{"compound": "monoclinic HfO2", "space_group": "No. 14", "system": "Ta_Hf-Sc_Hf complex, charge +1, spin 1/2, about C1 symmetry, nucleus: O with 2 Hf at 2.14 to 2.24 Å and 1 Sc at 2.19 Å, with the most spin", "method": "r2SCAN on HSE06 geometries", "¹⁷O quadrupole coupling constant [MHz]": -11.7, "integrated spin magnetization in the atom's Voronoi volume [electrons]": 0.683}
{"compound": "AlRu", "space_group": "No. 221", "system": "anti-site disordering, S = 0.91 on a scale from 0 (random) to 1 (ordered), ferromagnetic start, no lattice vibrations, directional average", "method": "r2SCAN + Kubo-Greenwood on PBEsol geometries", "remark": "not checked against measurements; this functional tends to overestimate metals' moments", "spin-up residual resistivity (spin parallel to the initial moments) [μΩ-cm]": 88, "spin-down residual resistivity (spin antiparallel to the initial moments) [μΩ-cm]": 82}
{"compound": "the reaction MoOCl4* → MoOCl3* + Cl* on Mo(321) precovered with 7.2 CO per nm²", "system": "1.11 nm² cell", "method": "r2SCAN+rVV10//rev-vdW-DF2", "remark": "the same calculation in rev-vdW-DF2 missed its lab check on clean surfaces' barriers; the layer rearranges into a higher form than its reference, and a lower one may exist; it may split as it lands", "Ea from the adsorbed reactant [eV]": 0.38}
{"compound": "non-crystalline In–Ga–Zn oxide with [In]:[Ga]:[Zn] = 1:4:1", "system": "Ga atom (bonded to 4 O; 3.17 Å from the defect) at an O vacancy (charge 0; the missing O was bonded to 1 Ga and 2 Zn; nearest metals Zn at 1.5 Å, Ga at 1.7 Å, Zn at 1.9 Å, Ga at 3.2 Å and In at 3.6 Å)", "method": "r²SCAN", "remark": "such values missed their lab check; a learned potential made the glass; includes a lasting rearrangement of the glass", "⁷¹Ga quadrupolar coupling constant C_Q [MHz]": 14.3, "EFG asymmetry parameter η": 0.71}
{"compound": "Si2CN4", "space_group": "No. 41", "system": "Y_C", "method": "HSE", "remark": "the host's gap may be too narrow; not checked against measurements", "charge-state transition level (3+/2+) referenced to the VBM [eV]": 1.19, "charge-state transition level (3+/2+) under the CBM [eV]": 4.59, "charge-state transition level (2+/+) referenced to the VBM [eV]": 1.69, "charge-state transition level (2+/+) under the CBM [eV]": 4.09, "charge-state transition level (+/0) referenced to the VBM [eV]": 1.94, "charge-state transition level (+/0) under the CBM [eV]": 3.84}
{"compound": "Ge(001)-(2×1), bare except at the reaction site", "system": "reaction H* + Br* → HBr(g) (recombinative desorption) at the two atoms of one dimer (Ge-H and Sn-Br), 2.56 nm² supercell", "method": "rev-vdW-DF2//r2SCAN+rVV10", "remark": "not checked against measurements; other bonds change too", "reaction energy including product desorption [eV]": 1.60}
{"compound": "amorphous SiO2 with one added Au atom", "system": "ensemble mean over amorphous models, lowest-energy site in each", "method": "DD-PBE0 on r2SCAN geometries", "remark": "not checked against measurements; a learned potential made the glass; charge or spin leaves the guest in some cells; an electronic state is unsure; this method may prefer other sites", "charge-state transition level (3+/2+) referenced to the VBM [eV]": 0.45}
{"compound": "gas-phase conversion of SiH2I2 to SiHI2OCH(CH3)2 via protonolysis by CH3CH(CH3)OH with release of H2", "method": "transition-state theory with Eckart tunneling on ωB97M-V//ωB97X-D3(BJ)", "remark": "this method missed its lab check on rates", "log10 k at 100 °C (high-pressure limit, k in cm³ molecule⁻¹ s⁻¹)": -30.0, "log10 k at 200 °C (high-pressure limit, k in cm³ molecule⁻¹ s⁻¹)": -27.1, "log10 k at 300 °C (high-pressure limit, k in cm³ molecule⁻¹ s⁻¹)": -25.2, "log10 k at 400 °C (high-pressure limit, k in cm³ molecule⁻¹ s⁻¹)": -23.7}
{"compound": "F on O's site in amorphous In-Ga-Zn oxide (In:Ga:Zn = 4:1:1)", "system": "at an O site originally bonded to In at 2.05 Å, In at 2.18 Å, In at 2.26 Å, In at 2.46 Å", "method": "HSE06 (relaxed in HSE06)", "remark": "a learned potential made the glass; not checked against measurements; one site in one model", "O vacancy filling energy relative to ½F2 (q = +2 empty, q = +1 filled, EF at the CBM, negative if exothermic) [eV]": -3.57}
{"compound": "indium zinc oxide (amorphous, 1 In per 1 Zn)", "system": "In atom (with a share of the trapped electrons; neighbours O at 2.08, 2.11 and 2.28 Å; nearest metal In at 2.82 Å; 3.17 Å from the defect) at interstitial H (charge -1; as a hydroxyl; nearest metals In at 2.6 Å, In at 2.7 Å, In at 3.2 Å, In at 3.2 Å and In at 3.4 Å)", "method": "HSE06 ΔSCF on r2SCAN geometries", "remark": "not checked against measurements; a learned potential made the glass; it may ionize in a larger cell; metals trap two of the electrons, and in HSE06 such forms are almost never as stable as charge +1; without the cell's charged background, about 0.2 eV higher per unit of positive charge", "In 3d XPS binding energy shift vs. the mean over In atoms in the defect-free film [eV]": -0.36}
{"compound": "gas-phase conversion of Ga(C2H5)3 to Ga(C2H5)2Br via protonolysis by HBr with release of C2H6", "method": "ωB97M-V//ωB97X-D3(BJ)", "remark": "this method missed its lab check on activation energies", "298 K activation enthalpy for the singlet channel measured from the separated-reactant asymptote [kJ/mol]": 5.2}
{"compound": "amorphous SiO2 with 2.1 OSiMe3 and 2.1 OH groups per nm²", "system": "recoil ejection of H from the surface, H bonded to 1 surface O atom and 3.80 Å lower than the highest atom, initial velocity along the outward normal, 1.45 nm² supercell, T = 0 K", "method": "r2SCAN molecular dynamics", "remark": "not checked against measurements; a learned potential made the glass", "threshold recoil energy Eth [eV]": 8.32, "threshold recoil energy as a multiple of the removal energy without relaxation": 1.50}
{"compound": "polar orthorhombic (Pca21) HfO2 with Se on 6.25% of the anion sites", "system": "stress-free, Hf32O60Se4 cell", "method": "r²SCAN", "remark": "not checked against measurements", "arithmetic mean of the Voigt and Reuss bulk moduli [GPa]": 198, "modulus of rigidity (Hill average) [GPa]": 87}
{"compound": "indium zinc oxide (amorphous, 2 In per 1 Zn)", "system": "O atom (bonded to 3 In and 1 Zn at 1.94 to 2.50 Å), no defects, quench #7", "method": "r²SCAN", "remark": "such values missed their lab check; a learned potential made the glass", "C_Q (e²qQ/h) of ¹⁷O [MHz]": -2.36, "EFG asymmetry parameter η": 0.58}
{"compound": "anatase TiO2 with 1 Gd for Ti and 1 Ta for Ti in 16 formula units", "system": "lowest arrangement found, stress-free, space group P1, the ideal anatase cell's axes a ≤ b, single domain at 0 K and fixed strain", "method": "DFT-LDA", "remark": "the same calculation in r2SCAN+rVV10 missed its lab check; a very soft mode makes the permittivity uncertain along one axis; the cell is polar, so this may be a frozen ferroelectric's response", "lowest principal static dielectric constant": 25.9, "intermediate principal component of the diagonalized static dielectric tensor": 47.8, "largest principal static dielectric constant": 94.1}
{"compound": "clean rutile TiO2(110) surface", "system": "surface O atom (bonded to H and 2 Ti; level with the adsorbate-free surface's top heavy atom) beside reacted acetylacetone (enol) (split into C5H7O2 (on Ti) and H (on O)), adsorbed at an areal density of 0.87/nm²", "method": "r2SCAN+rVV10", "remark": "other products may be lower", "d(O–H) [Å]": 0.97, "shortest O-Ti bond distance [Å]": 2.02, "maximum O–Ti bond length [Å]": 2.03}
{"compound": "ordered Hf0.5Zr0.5O2", "space_group": "No. 65", "system": "Pd_i", "method": "HSE", "remark": "a lower state may be missing; less sure for a partly filled d or f shell; the host's gap may be too narrow; this method missed its lab check", "charge-state transition level (+/0) referenced to the VBM [eV]": 2.93, "charge-state transition level (+/0) under the CBM [eV]": 2.43, "charge-state transition level (0/2−) referenced to the VBM [eV]": 4.73, "charge-state transition level (0/2−) under the CBM [eV]": 0.63}
{"compound": "CuCl(110) surface", "system": "ligand transfer Cl* + HBr → Br* + HCl, which hands Br to a top Cu atom (originally bonded to 3 Cl), 1.60 nm² supercell", "method": "r2SCAN+rVV10", "remark": "this method missed its lab check on barriers; a lower path may exist; the whole slab distorted, so it may not be the real surface", "intrinsic barrier from the adsorbed state [eV]": 0.39, "ETS − E_separated reactants [eV]": 0.00, "reverse barrier from the adsorbed products [eV]": 0.62, "maximum energy climb along the path through desorption, from any state to a later one [eV]": 0.39}
{"compound": "α-Al2O3", "space_group": "R-3c", "system": "Ga on Al's site next to a vacancy of Al, charge -2, spin 1/2, about C1 symmetry, nucleus: Al with 6 O at 1.86 to 1.94 Å, 1.89 Å from the atom with the most spin", "method": "HSE", "remark": "the isotropic part lacks core polarization", "smallest-magnitude principal value of the ²⁷Al hyperfine tensor [MHz]": -17.5, "²⁷Al principal hyperfine constant Aii (middle in magnitude) [MHz]": -20.6, "aluminum-27 A-tensor principal value with the largest magnitude [MHz]": -20.9}
{"compound": "(0001)-oriented hexagonal La2O3 with a hydroxylated surface carrying 10.0 OH sites per nm²", "system": "surface O atom (bonded to 2 La, and to Ti of the adsorbate; 0.1 Å below the adsorbate-free surface's top heavy atom) beside the adsorbed product of the step O-Ti(NMe2)3* + H2O → O-Ti(NMe2)2(OH)* + HNMe2 (earlier: Ti(NMe2)4 binds at O-H and loses NMe2 as HNMe2), adsorbed at an areal density of 0.83/nm²", "method": "HSE06 ΔSCF on r2SCAN+rVV10 geometries", "remark": "its lab check passed, but had no case like this; one of several forms of this termination; the surface is metastable, as it has a lower form; the product may have lower forms; a little less sure, as it converged slowly", "O 1s core ionization energy (relative to the vacuum level of the surface with no adsorbate, calibrated using one experimental peak) [eV]": 533.06}
{"compound": "formation of [Pd(C2H8N2)2]²⁺ from [Pd(C2H8N2)(H2O)2]²⁺ and C2H8N2 with release of 2 H2O in aqueous solution", "system": "ligand, in any protonation state: ethylenediamine", "method": "PBE0-D3(BJ)/SMD//B3LYP-D4 with no outer waters", "remark": "the same calculation in ωB97M-V/SMD missed its lab check; the method's mean absolute error on like measurements is 10.0 log units", "log10 of the stability constant at 25 °C": 26.6}
{"compound": "bare Ti(0001) substrate", "system": "ordered monolayer of the phosphonic acid C8H19O3P (R-PO(OH)2 → RPO3H* + ½ H2, R = octyl), 3.85 × 10¹⁴ molecules/cm², 2 per cell", "method": "BEEF-vdW on rev-vdW-DF2 geometries", "remark": "not checked against measurements; r2SCAN+rVV10's magnetism here may be an artefact; a packing with broken molecules is lower, so the layer may not last; without spin, though the layer may be magnetic", "ΔE_rxn per molecule (vs uncoated surface + gas, negative if favourable) [eV]": -3.84}
{"compound": "reaction SiH4* + Cl* → SiH3* + HCl* on Si-terminated MnP-type RhSi(011) (axes b < a < c) precovered with 8.8 Cl per nm²", "system": "supercell area of 1.58 nm²", "method": "rev-vdW-DF2", "remark": "this method missed its lab check on clean surfaces' barriers; DFT didn't follow the whole path; it binds differently on the clean surface", "difference in gas-referenced transition-state energy between the covered and clean surfaces (covered − clean) [eV]": 0.51}
{"compound": "intermediate of the gas-phase oxidative addition Ir(EtCp)(CO) + SiH2Cl2 → IrH(SiHCl2)(EtCp)(CO)", "system": "S = 1, with both the original and the newly formed bonds", "method": "ωB97M-V//ωB97X-D3(BJ)", "remark": "not checked against measurements; strong spin-orbit coupling is left out", "H − H(separated reactants) at 298 K [kJ/mol]": -17.1}